{"formula": "GeHfSSe3", "case": "2D form", "xc": "r2SCAN+rVV10", "remark": "doubtful: it includes the strain energy of another functional's geometry", "ΔE_mix vs. isostructural 2D Ge2Se3S and 2D Hf2Se3S [meV per atom]": 84.87}